I$_3$Rh (C2/m, No. 12) | RPBE//rev-vdW-DF2 (remark: not checked against measurements) | formation energy (from solid Rh and I₂ gas): -0.25 eV/atom